With DFT (r2SCAN), we obtain for RbLiAg2Te2 in P-3m1 a harmonic average of the effective mass of holes over crystal directions of 0.261 m₀. With HSE03, we obtain for tetragonal KLiCrO4 in I-4 (+1% (001) biaxial strain) (remark: doubtful) a harmonic average of the effective mass of holes over crystal directions of 5.948 m₀. Calculations on tetragonal V4Fe2NiPtSn4 in I-4 with DFT (r2SCAN) yield a harmonic average of the effective mass of holes over crystal directions of 1.240 m₀, a G_Hill of 52.21 GPa, an E_VRH of 141.3 GPa, a second-order elastic constant C11 of 254.6 GPa and a second-order elastic constant C12 of 114.1 GPa. Calculations on monoclinic C6H10Br2N2Pt in P2_1/c (under 4 GPa pressure) with HSE06+D3 (remark: doubtful) yield a harmonic average of the effective mass of holes over crystal directions of 2.315 m₀. With MS2, we obtain for cubic HfMnRhGe in F-43m a harmonic average of the effective mass of holes over crystal directions of 0.313 m₀. With DFT-PBEsol, we obtain for tetragonal HfTa2WO10 in P4 (under 10 GPa pressure) (remark: doubtful) a harmonic average of the effective mass of holes over crystal directions of 0.575 m₀. Calculations on monoclinic Pd2TeSeO6 in Cm (+1% axial strain in the [010] direction) with rVV10 (remark: doubtful) yield a harmonic average of the effective mass of holes over crystal directions of 2.471 m₀. Calculations on monoclinic Cu2SiS3 in Cc (+1.5% biaxial strain in the (001) plane) with r2SCAN+D3(BJ)-ATM yield a harmonic average of the effective mass of holes over crystal directions of 0.810 m₀, an E_strained − E_unstrained of 4.305 meV per atom and a mean biaxial stress (tension positive) of 2.635 GPa. Calculations on InScCl6 in C2 with rev-vdW-DF2 (remark: doubtful) yield a harmonic average of the effective mass of holes over crystal directions of 1.901 m₀. With r2SCAN+D4, we obtain for tetragonal Cu5PO4Te in P4/nmm a harmonic average of the effective mass of holes over crystal directions of 0.675 m₀. Calculations on rhombohedral Mg3Sc2O6 in R3m (same cell size and shape as Mg3Ga2O6) with optPBE-vdW yield a harmonic average of the effective mass of holes over crystal directions of 1.322 m₀. Calculations on triclinic C4H4TlI3N2 in P-1 (+0.75% axial strain in the [010] direction) with rVV10 (remark: doubtful) yield a harmonic average of the effective mass of holes over crystal directions of 2.991 m₀.